rutile (titania), palladium at the titanium position, charge -2, spin 1, about D2h symmetry, nucleus: Ti with 6 O at 1.86 to 2.01 Å, 2.93 Å from the atom with the most spin, mean of 2 alike / hybrid DFT (HSE06) (remark: not checked against measurements) / C_Q(⁴⁷Ti): 26.5 MHz / quadrupole asymmetry parameter: 0.54